| crystal | symmetry | theory | formation energy [eV per atom] |
|---|---|---|---|
| monoclinic ordered Sn0.125Ge0.875Se | No. 8 | LDA | -0.22 |